First-principles data

At the r2SCAN level, Mn on the Si site (site 4 of 5) in Sn₇Si₅ (Pm, no. 6) (1-in-10 replacement) (remark: doubtful: the moment doesn't fit the electron count, so bands are partly filled on this k-mesh) shows a M_tot per cell of 3.667 μB and a highest spin magnetic moment among all atomic sites of 3.926 μB.
At the HSE12 level, Ga on the Al site (site 2 of 2) in Al₂B₃As₃Sb₂ (C2, no. 5) (1-in-10 replacement) shows a DOS within ~0.4 eV of EF of 0.014 states/eV per atom.
At the r2SCAN level, a neutral Ga vacancy (4-fold site) in BaPtGa₃ (I4mm, no. 107) (25-site supercell) shows a DOS within ~0.4 eV of EF of 0.478 states/eV per atom.
According to LDA, ordered CsAu₂As₀.₅P₀.₅ (Amm2, no. 38) (remark: doubtful: it includes the strain energy of another functional's geometry) has an enthalpy of mixing ΔH_mix from the Cmcm end members CsAu₂P and CsAu₂As of 4.379 meV atom⁻¹.
According to r2SCAN, Si on the Ga site (site 5 of 5) in ordered Sc₀.₁₂₅Ga₀.₆₂₅Al₀.₂₅N (Cm, no. 8) (1-in-10 replacement) has a ΔE_sub of 0.8 eV.
At the r2SCAN level, Sc₈Ir₂CuAu₃In₂ (Pm, no. 6) shows a DOS within ~0.4 eV of EF of 0.584 states/eV per atom and an enthalpy of mixing ΔH_mix from the R3̄m end members Sc₄IrCu₂In and Sc₄IrAu₂In of 1.134 meV atom⁻¹.
According to HSE06, As on the O site (site 2 of 2) in Nb₄O₅ (P4₂/nmc, no. 137) (1-in-20 replacement) (remark: doubtful: it includes the strain energy of another functional's geometry) has a ΔE_sub of 7.2 eV.
At the r2SCAN level, CsK₂OsO₄(100) surface (I4̄m2, no. 119) (16.0 Å slab) shows a magnetization M of 0.1 μB per atom.